Formula & Symmetry & Case & Theory & Nearest-neighbour distance dNN of Na (neighbour: As), charge -1 [angstrom] & Displacement of Na from the lattice site in charge state -1 [angstrom] & Nearest-neighbour distance dNN of Na (neighbour: As), charge -2 [angstrom] & Displacement of Na from the lattice site in charge state -2 [angstrom] \\
\hline
ordered AlSb0.75As0.25 & P-43m & Na_Al, alloy with ordered site occupancies & r2SCAN+rVV10 & 2.64 & 0.45 & 2.64 & 0.40 \\